Simulation summary

Formula & Symmetry & Theory & Shear modulus [GPa] & Young's modulus [GPa] \\
\hline
Zr5Ti2N6H2 & R-3m & DFT-r2SCAN & 141 & 353 \\
orthorhombic Ti$_4$AlSiN$_2$ & Pmma & DFT-r2SCAN & 128 & 310 \\
monoclinic tin(II) tungstate & P2$_1$/c & DFT-r2SCAN & 22 & 57 \\
monoclinic Sn$_2$As$_5$ & C2/m & DFT-r2SCAN & 17 & 43 \\
cubic ScMg$_4$Hf$_3$Ir$_8$ & Pm$\bar{3}$m & DFT-r2SCAN & 98 & 252 \\
monoclinic MgGa$_2$Si$_2$As$_4$ & C2/m & r2SCAN+rVV10 & 33 & 83 \\
monoclinic PtHfO$_4$ & P2/c & DFT-r2SCAN & 84 & 223 \\
Ba3SnS & Pnma & r2SCAN+rVV10 & 14 & 36 \\